Within DFT (PBEsol), lanthanum aluminum silicide (LaAlSi) in P-6m2 (in the SrAlSi lattice) is found to have a ρλ figure of merit for c-axis transport of 42.10 10⁻¹⁶ Ω m².

Within PET-OMAD-S (machine-learned potential), ordered BaTe0.5S0.5 in P4/mmm is found to have a bulk modulus of 37 GPa.